Simulation summary

crystal  system  theory  remark  minimum removal energy over the sites sampled, any ligands coming from the surface [eV]
S-covered Ge(100) at 9.4 S atoms/nm², starting from the clean p(2×2) buckled-dimer surface  removal of one surface atom as Ge(g), cell area 1.28 nm²  rev-vdW-DF2//r²SCAN+rVV10  not checked against measurements; a rebuilt layer, which a real surface needn't reach; an upper bound  4.69
initially bare Si(111), with adatoms and rest atoms (2×2), after adsorbing 10.4 Br per nm²  removal of one surface atom as SiBr4(g), 1.53 nm² cell  RPBE//r²SCAN+rVV10  not checked against measurements; a rebuilt layer, which a real surface needn't reach; an upper bound  -1.72
4H-SiC(0001), with one H on each top Si atom, after replacing 6.1 H per nm² by Br  removal of one surface atom as CBr4(g), 0.98 nm² cell  r²SCAN+rVV10  not checked against measurements; an upper bound; on the hexagonally stacked one of this polytype's two terraces  14.72